DFT results

K₂Ca₂PAs (space group P4mm); PET-OMat-S (machine-learned potential); c44 5.98 GPa; VRH Poisson's ratio 0.295; longitudinal sound velocity vl (polycrystalline) 4.061 km/s; S-wave velocity of the polycrystalline material 2.188 km/s; θD from elastic constants 227.1 K
aluminum orthoniobate (space group Pnc2); DFT (r2SCAN); lowest optical phonon frequency at Γ (imaginary shown as negative) 147.7 cm⁻¹
Fe₇Ga (space group I4/mmm); hybrid DFT (HSE06); lowest optical phonon frequency at Γ (imaginary shown as negative) 126.3 cm⁻¹
tetragonal yttrium orthoniobate (space group I4₁/a), under uniaxial strain of -1.5% in the [001] direction; r2SCAN+D3(BJ); lowest optical phonon frequency at Γ (imaginary shown as negative) 115.1 cm⁻¹; mean electronic dielectric constant ε∞ 4.479; directionally averaged long-wavelength refractive index 2.116; optical anisotropy Δn (ne − no) -0.069